W-for-Al substitution at the Σ7 [-111] (321) symmetrical tilt GB of NiAl (CsCl prototype), solute coverage of 1.09 nm⁻² by r2SCAN + Landauer transport (remark: this method missed its lab check on pure metals' clean boundaries; may not be converged) => ΔγGB (specific resistance change from the clean GB) 0.287 fΩ m², area-specific resistance 1.03 fΩ m², mean electron reflection probability 51.7 %, Landauer conductance divided by cross-sectional area 0.5039 ×10¹⁵ S/m²
tungsten replacing aluminum at a Σ9 (221)/[1-10] symmetrical tilt grain boundary in RuAl with the CsCl structure, solute coverage of 3.75 nm⁻² by r2SCAN + Landauer transport (remark: this method missed its lab check on pure metals' clean boundaries; the solute hardly binds there; the solute's site lies off the boundary plane; may not be converged) => ΔγGB (specific resistance change from the clean GB) 0.493 fΩ m², area-specific resistance 1.34 fΩ m², mean electron reflection probability 65.0 %, Landauer conductance divided by cross-sectional area 0.4835 ×10¹⁵ S/m²
W at the grain boundary of a Σ7 (321)[-111] symmetric tilt bicrystal of fcc Rh, taking the place of rhodium atoms, 1.23 solute atoms per square nanometre by r2SCAN + Landauer transport (remark: this method missed its lab check on pure metals' clean boundaries; the solute hardly binds there; the solute's site lies off the boundary plane; may not be converged) => ΔγGB (specific resistance change from the clean GB) 0.049 fΩ m², area-specific resistance 0.553 fΩ m², mean electron reflection probability 56.1 %, Landauer conductance divided by cross-sectional area 1.015 ×10¹⁵ S/m²
W at the Σ19 (331)[1-10] symmetric tilt CSL boundary in fcc Cu, taking the place of copper atoms, 0.9 solute atoms per square nanometre by LAK + Landauer transport (remark: the same calculation in r2SCAN missed its lab check on pure metals' clean boundaries; may not be converged) => ΔγGB (specific resistance change from the clean GB) 0.284 fΩ m², area-specific resistance 0.547 fΩ m², mean electron reflection probability 38.7 %, Landauer conductance divided by cross-sectional area 0.7068 ×10¹⁵ S/m²
scandium-containing Σ = 13 (510)[001] symmetrical tilt boundary in body-centred cubic Mo, taking the place of molybdenum atoms, 3.95 solute atoms per square nanometre by PBEsol + Landauer transport (remark: the same calculation in r2SCAN missed its lab check on pure metals' clean boundaries; may not be converged) => ΔγGB (specific resistance change from the clean GB) 0.312 fΩ m², area-specific resistance 0.872 fΩ m², mean electron reflection probability 52.6 %, Landauer conductance divided by cross-sectional area 0.6032 ×10¹⁵ S/m²
θ-CuAl₂ (211) twin boundary with Ni replacing Cu, solute coverage of 2.71 nm⁻² by LAK + Landauer transport (remark: the same calculation in r2SCAN missed its lab check on pure metals' clean boundaries; may include another fault beside the boundary; may not be converged) => ΔγGB (specific resistance change from the clean GB) 0.027 fΩ m², area-specific resistance 0.975 fΩ m², mean electron reflection probability 47.6 %, Landauer conductance divided by cross-sectional area 0.4884 ×10¹⁵ S/m²